First-principles data

Crystal  Symmetry  System  Method  Defect PL peak position [eV]
ScSb3Te6  No. 166  Fe_{Sb} defect  r2SCAN+rVV10, against HSE06's band edges  0.53